{"formula": "NbMnRhAl", "sg": "F-43m", "xc": "DFT-LDA", "volume [Å³/atom]": 13.5}
{"formula": "Sc₂MnC₂", "sg": "C2/m", "xc": "DFT (r2SCAN)", "volume [Å³/atom]": 13.2}